1. monoclinic ordered Sn0.5Ge0.5Te (C2/m), biaxially strained by +1.5% in the (100) plane: r2SCAN energy relative to the unstrained structure 2.552 meV per atom, average in-plane stress (tensile positive) 0.887 GPa
2. MoWO6 (P4mm), -0.8% biaxial strain in the (001) plane: SevenNet-0 (machine-learned potential) energy relative to the unstrained structure 2.481 meV per atom, average in-plane stress (tensile positive) -3.328 GPa
3. orthorhombic W5Mo2 (Fmmm), biaxially strained by +1.5% in the (100) plane: SevenNet-0 (machine-learned potential) energy relative to the unstrained structure 5.721 meV per atom, average in-plane stress (tensile positive) 3.690 GPa
4. anatase HfO2 (I41/amd), -0.5% biaxial strain in the (001) plane: MACE-MPA-0+D3(BJ) (machine-learned potential) energy relative to the unstrained structure 0.563 meV per atom, average in-plane stress (tensile positive) -1.296 GPa
5. TiAl2 (Cmmm), +1.5% biaxial strain in the (001) plane, other dimensions held: PET-OMat-S (machine-learned potential) energy relative to the unstrained structure 5.361 meV per atom, average in-plane stress (tensile positive) 3.424 GPa
6. MgZnAl4O8 (F-43m), -2% uniaxial strain along [001]: rigid-ion Morse (force field) energy relative to the unstrained structure 1.478 meV per atom, uniaxial stress (+ tensile, − compressive) -2.459 GPa
7. MgCdZn2Te4 (Cm), -0.75% biaxial strain in the (001) plane: PET-OMAD-S (machine-learned potential) energy relative to the unstrained structure 0.636 meV per atom, average in-plane stress (tensile positive) -0.449 GPa
8. orthorhombic ZrSi2O6 (C222), biaxially strained by +4.5% in the (001) plane, cell otherwise fixed: CHGNet 0.3.0 (machine-learned potential) energy relative to the unstrained structure 44.78 meV per atom, average in-plane stress (tensile positive) 8.761 GPa
9. Zr3Al3C5 (P63/mmc), -1% uniaxial strain along [1-100]: PET-OMat-S (machine-learned potential) energy relative to the unstrained structure 1.330 meV per atom, uniaxial stress (+ tensile, − compressive) -3.488 GPa
10. cubic ordered Al0.75Ga0.25N (Pm-3m), biaxially strained by +2.25% in the (001) plane, cell otherwise fixed: PBE energy relative to the unstrained structure 14.20 meV per atom, average in-plane stress (tensile positive) 10.93 GPa
11. FeNi2Ge (P4/mmm), -1% biaxial strain in the (001) plane: r2SCAN (remark: not the ground state; doubtful) energy relative to the unstrained structure 1.714 meV per atom, average in-plane stress (tensile positive) -2.722 GPa
12. trigonal ordered In0.125Ga0.875P (P3m1), biaxially strained by +2% in the (0001) plane: GFN1-xTB (tight binding) energy relative to the unstrained structure 8.412 meV per atom, average in-plane stress (tensile positive) 2.846 GPa
13. rhombohedral Zr3Si3N8 (R3), under uniaxial strain of +1.6% in the [0001] direction, other dimensions fixed: SevenNet-l3i5 (machine-learned potential) energy relative to the unstrained structure 3.163 meV per atom, uniaxial stress (+ tensile, − compressive) 5.266 GPa
14. orthorhombic TiSi2O6 (C222), uniaxially strained by +2% along [100]: rigid-ion Morse (force field) energy relative to the unstrained structure 2.153 meV per atom, uniaxial stress (+ tensile, − compressive) 2.240 GPa
15. monoclinic RuCo (Cm), uniaxially strained by -4.5% along [001]: PET-OMat-S (machine-learned potential) energy relative to the unstrained structure 29.39 meV per atom, uniaxial stress (+ tensile, − compressive) -18.57 GPa
16. Pb4SnS3Te2 (I4mm), +1.5% biaxial strain in the (001) plane: LDA energy relative to the unstrained structure 4.992 meV per atom, average in-plane stress (tensile positive) 1.914 GPa
17. In3GaP3As (Pmm2), -2.4% biaxial strain in the (001) plane: PET-OMat-S+D3(BJ) (machine-learned potential) energy relative to the unstrained structure 8.175 meV per atom, average in-plane stress (tensile positive) -2.276 GPa
18. PbSnO2, ultrathin sheet, biaxial strain ε_∥ = +2%: PBE energy relative to the unstrained structure 4.868 meV per atom, mean in-plane stress (σ_xx + σ_yy)/2 (negative in compression) 1.108 N/m
19. orthorhombic PbMg2SeTe2 (Imm2), under uniaxial strain of +2% in the [010] direction, other dimensions fixed: r2SCAN energy relative to the unstrained structure 2.233 meV per atom, uniaxial stress (+ tensile, − compressive) 1.004 GPa
20. orthorhombic YGe3 (Cmcm), biaxially strained by -3% in the (001) plane: PET-MAD-S 1.6 (machine-learned potential) energy relative to the unstrained structure 19.12 meV per atom, average in-plane stress (tensile positive) -5.183 GPa
21. monoclinic hafnium trisulphide (P21/m), uniaxially strained by -1% along [001]: PBE+D3(BJ) energy relative to the unstrained structure 0.399 meV per atom, uniaxial stress (+ tensile, − compressive) -0.552 GPa
22. tetragonal sodium octafluoroprotactinate (I4/mmm), uniaxially strained by -1.2% along [001]: r2SCAN energy relative to the unstrained structure 0.588 meV per atom, uniaxial stress (+ tensile, − compressive) -1.179 GPa
23. trigonal ZrMoN2 (P-3m1), biaxially strained by +1.5% in the (11-20) plane: PET-OMat-S (machine-learned potential) energy relative to the unstrained structure 8.281 meV per atom, average in-plane stress (tensile positive) 8.017 GPa
24. orthorhombic ordered CsTlBr1.5Cl1.5 (Fmm2), uniaxially strained by -1.6% along [010]: MACE-MPA-0 (machine-learned potential) energy relative to the unstrained structure 0.744 meV per atom, uniaxial stress (+ tensile, − compressive) -0.391 GPa